Task: estimate the DFT-r2SCAN result for tetragonal TiRuO4 (100) (P-421m) (7.0 Å thick film).
Answer: mean distance to the nearest neighbour 1.865 Å, distance between the film's outermost nuclei 6.759 Å and shortest distance between two atoms 1.793 Å